DFT results

hexagonal boron nitride (P63mc), cleavage along the (10-10) plane, wurtzite structure, cut between atomic planes 1.47 Å apart, with B and N outermost on both sides by HSE06 on r2SCAN geometries (remark: not checked against measurements) -> relaxed cleavage energy (sum over both faces, 1×1 cell) 4.37 J m⁻²
SnS2 (P-3m1), cleavage on the (10-10) plane, 1T polytype, cut between atomic planes 1.06 Å apart, with S outermost on both sides by rev-vdW-DF2 on rescaled r2SCAN+rVV10 geometries (remark: not checked against measurements) -> relaxed cleavage energy (sum over both faces, 1×1 cell) 1.045 J m⁻², unrelaxed work of separation (both surfaces combined) 1.532 J m⁻², maximum cohesive stress σ_max for rigid separation, estimated at the r2SCAN+rVV10 peak position 10.7 GPa
cubic molybdenum (Im-3m), decohesion at a (100) layer of iridium atoms substituting for molybdenum, 2.52 Ir per nm² or 1 per 4 primitive cells of the plane, neutral cell, cut between atomic planes 1.58 Å apart by r2SCAN meta-GGA (remark: not checked against measurements; r2SCAN probably overstates the clean faces' magnetism) -> Griffith work of fracture after relaxation (both fracture surfaces together) 6.18 J m⁻²
RuTi (Pm-3m), cleavage on the (110) plane, cut between atomic planes 2.17 Å apart, with Ru and Ti outermost on both sides by RPBE on rescaled r2SCAN geometries (remark: not checked against measurements) -> relaxed cleavage energy (sum over both faces, 1×1 cell) 4.72 J m⁻², unrelaxed work of separation (both surfaces combined) 4.97 J m⁻², ideal cleavage strength (rigid separation, estimated at the opening where the r2SCAN stress peaks) 31.4 GPa
AlAs (F-43m), cleavage on the (111) plane, cut between atomic planes 2.46 Å apart, with Al outermost on one side and As on the other by r2SCAN meta-GGA (remark: not checked against measurements; may depend on the slab's thickness) -> relaxed cleavage energy (sum over both faces, 1×1 cell) 3.05 J m⁻², unrelaxed work of separation (both surfaces combined) 3.14 J m⁻², ideal work of separation per severed bond (no relaxation) 2.74 eV
cubic copper (Fm-3m), decohesion at a (111) layer of aluminum atoms substituting for copper, 9.04 Al per nm² or 1 per 2 primitive cells of the plane, neutral cell, cut between atomic planes 2.06 Å apart by PBEsol on rescaled r2SCAN geometries (remark: not checked against measurements) -> Griffith work of fracture after relaxation (both fracture surfaces together) 2.88 J m⁻²
cubic zirconium mononitride (Fm-3m), cleavage along the (111) plane, with a stepped cut in a cell of 6.49 × 6.49 Å at 60° by r2SCAN+rVV10 on r2SCAN geometries (remark: not checked against measurements; r2SCAN probably overstates the clean faces' magnetism) -> ideal work of separation to form two relaxed surfaces in the most favorable configuration found with r2SCAN 5.78 J m⁻²
hexagonal magnesium metal (P63/mmc), cleavage along the (11-20) plane, with a stepped cut in a cell of 5.14 × 10.99 Å by r2SCAN meta-GGA (remark: not checked against measurements) -> ideal work of separation to form two relaxed surfaces in the most favorable configuration found with r2SCAN 1.623 J m⁻²
cubic beryllium selenide (F-43m), cleavage along the (100) plane, cut between atomic planes 1.29 Å apart, with Se outermost on one side and Be on the other by r2SCAN meta-GGA (remark: not checked against measurements; may depend on the slab's thickness) -> relaxed cleavage energy (sum over both faces, 1×1 cell) 5.06 J m⁻², unrelaxed work of separation (both surfaces combined) 5.15 J m⁻², ideal work of separation per severed bond (no relaxation) 2.14 eV
cubic iridium (Fm-3m), decohesion at a (111) layer of aluminum atoms substituting for iridium, 3.91 Al per nm² or 1 per 4 primitive cells of the plane, neutral cell, cut between atomic planes 2.22 Å apart by r2SCAN+rVV10 on r2SCAN geometries (remark: not checked against measurements) -> Griffith work of fracture after relaxation (both fracture surfaces together) 5.81 J m⁻²
cubic gold (Fm-3m), cleavage along the (110) plane, with a stepped cut in a cell of 2.92 × 8.25 Å by r2SCAN meta-GGA (remark: not checked against measurements) -> ideal work of separation to form two relaxed surfaces in the most favorable configuration found with r2SCAN 2.01 J m⁻²
rhombohedral lithium tantalate (R3c), cleavage along the (10-11) plane, LiNbO3-type structure, with a stepped cut in a cell of 5.47 × 9.09 Å at 86° by PBEsol on rescaled r2SCAN geometries (remark: not checked against measurements; may depend on the slab's thickness; the slab may have begun to change phase, so it may depend on the thickness) -> ideal work of separation to form two relaxed surfaces in the most favorable configuration found with r2SCAN 2.63 J m⁻²